crystal  space group  system  method  theoretical energy gap [eV]
scandium aluminum nitride (Sc<sub>3</sub>AlN<sub>4</sub>)  Pm-3m  external pressure of 20 GPa  DFT (r2SCAN)  0.65
Pb<sub>2</sub>TeBr<sub>2</sub>  C2/m  -  hybrid DFT (HSE06)  2.24
HfSn2SiO8  Cmm2  -  DFT (LDA)  2.00
zinc thallium fluoride (ZnTlF<sub>6</sub>)  P-1  -  r2SCAN+D3(BJ)  0.00